Task: estimate the DFT-LDA result for monoclinic GaAlInP₂As (C2) (remark: doubtful: it includes the strain energy of another functional's geometry).
Answer: energy of mixing ΔE_mix (reference states: InAl₂P₂As and InGa₂P₂As, both in space group Imm2) 1.626 meV per atom